Simulation summary

Sc2S3 (C2/m), -2.25% uniaxial strain along [010] by GGA-PBEsol (remark: without LO-TO splitting) -> ω_max(Γ) 377 cm-1